DFT results

rhombohedral TlLaSSe (R3m, No. 160), (11-20) slab, 10.7 Å slab; SevenNet-0 (machine-learned potential); surface energy per unit area 0.53 J/m^2
PtAg2Cu3 (Pmmm), (110) surface, 4.4 Å film; r2SCAN meta-GGA; surface energy per unit area 1.22 J/m^2
tetragonal SnCdSb2 (I-42d, No. 122), (110) slab, 4.6 Å slab; DFT (PBEsol); surface energy per unit area 0.40 J/m^2
rhombohedral AlCu3Ag4 (R3m, No. 160), (11-20) slab, 4.2 Å slab; DFT-LDA (remark: doubtful: it includes the strain energy of another functional's geometry); surface energy per unit area 1.72 J/m^2
Hf2O (Pnnm), (010) surface, 8.5 Å film; r2SCAN meta-GGA; surface energy per unit area 2.78 J/m^2
Mo2CSi (P-6m2), (11-20) surface, 4.4 Å film; r2SCAN meta-GGA; surface energy per unit area 2.54 J/m^2
tetragonal CuUSb2 (P4/nmm, No. 129), (100) slab, 6.4 Å slab; r2SCAN meta-GGA (remark: doubtful: it includes the strain energy of another functional's geometry); surface energy per unit area 0.86 J/m^2
orthorhombic Cu5Ag (Cmmm, No. 65), (100) slab, 10.9 Å slab; PET-OMAD-S (machine-learned potential); surface energy per unit area 1.67 J/m^2
monoclinic BiY3Te2 (C2/m, No. 12), (010) slab, 13.0 Å slab; r²SCAN+SOC (remark: doubtful: it includes the strain energy of another functional's geometry); surface energy per unit area 0.74 J/m^2
rhombohedral CoLa2Ba (R3m, No. 160), (11-20) slab, 4.1 Å slab; DFT (PBEsol); surface energy per unit area 0.53 J/m^2
orthorhombic potassium trifluoroargentate(II) (Pnma, No. 62), (001) slab, 12.0 Å slab; HSE06 hybrid DFT (remark: doubtful: it includes the strain energy of another functional's geometry); surface energy per unit area 0.09 J/m^2
tetragonal Ni4CaSb2 (I4/mcm, No. 140), (100) slab, 7.6 Å slab; DFT (PBEsol); surface energy per unit area 1.37 J/m^2
tetragonal Ga2ZrHf (I-4m2, No. 119), (001) slab, 10.1 Å slab; MACE-MPA-0 (machine-learned potential); surface energy per unit area 1.63 J/m^2
orthorhombic AlZn5Sr6 (Cmmm, No. 65), (010) slab, 16.2 Å slab; PET-OMAD-S (machine-learned potential); surface energy per unit area 0.44 J/m^2
Rb2LiAlH6 (Fm-3m), (110) surface, 11.3 Å film; PBEsol+D3(BJ) (remark: doubtful: it includes the strain energy of another functional's geometry); surface energy per unit area 0.62 J/m^2
tetragonal VMoTiO6 (P4_2nm, No. 102), (100) slab, 9.4 Å slab; DFT (PBEsol); surface energy per unit area 0.84 J/m^2
cubic RhFe2Ti (F-43m, No. 216), (110) slab, 6.2 Å slab; SCAN+rVV10 (remark: doubtful: it includes the strain energy of another functional's geometry); surface energy per unit area 2.58 J/m^2
Pt2Pd3Cu (P4/mmm), (101) surface, 10.7 Å film; EAM (force field); surface energy per unit area 2.08 J/m^2
tetragonal PdRhAs (P4/nmm, No. 129), (100) slab, 3.9 Å slab; DFT (PBEsol); surface energy per unit area 1.38 J/m^2
Sr2SbSnP (P21/m), (010) surface, 4.4 Å film; r²SCAN+SOC (remark: doubtful: it includes the strain energy of another functional's geometry); surface energy per unit area 0.53 J/m^2
tetragonal Ti6C2N (P4_2/mnm, No. 136), (101) slab, 8.7 Å slab; DFT (PBEsol); surface energy per unit area 3.10 J/m^2
cubic Pt3Mg (Pm-3m, No. 221), (111) slab, 4.5 Å slab; PET-OMat-S (machine-learned potential); surface energy per unit area 1.45 J/m^2
hexagonal AuAgNa2Te2 (P-6m2, No. 187), (11-20) slab, 7.0 Å slab; DFT (PBEsol); surface energy per unit area 0.40 J/m^2
Sc3AgIn2 (P-3m1), (10-10) surface, 12.8 Å film; DFT (PBEsol); surface energy per unit area 1.28 J/m^2
RhCoP (P4/nmm), (100) surface, 8.8 Å film; HSE06 hybrid DFT (remark: doubtful: it includes the strain energy of another functional's geometry); surface energy per unit area 2.24 J/m^2
orthorhombic CuRu6Ta5 (Immm, No. 71), (001) slab, 19.7 Å slab; DFT (PBEsol); surface energy per unit area 2.67 J/m^2
orthorhombic cesium lead iodide (Cmcm, No. 63), (110) slab, 9.0 Å slab; DFT (PBEsol); surface energy per unit area 0.15 J/m^2
PdNiTe (Pnma), (010) surface, 5.6 Å film; TM (remark: doubtful: it includes the strain energy of another functional's geometry); surface energy per unit area 1.21 J/m^2
Pt2Ni5Ga2 (C2/m), (001) surface, 11.0 Å film; WC (remark: doubtful: it includes the strain energy of another functional's geometry); surface energy per unit area 2.02 J/m^2
rhombohedral Fe4Mn3 (R3m, No. 160), (11-20) slab, 6.1 Å slab; DFT (PBEsol) (remark: not the ground state; doubtful); surface energy per unit area 3.30 J/m^2
tetragonal Rh2ZrHf3 (P4/mmm, No. 123), (110) slab, 4.6 Å slab; HSE06 hybrid DFT (remark: doubtful: it includes the strain energy of another functional's geometry); surface energy per unit area 1.61 J/m^2
rhombohedral KNCO (R3m, No. 160), (11-20) slab, 6.2 Å slab; r2SCAN meta-GGA; surface energy per unit area 0.20 J/m^2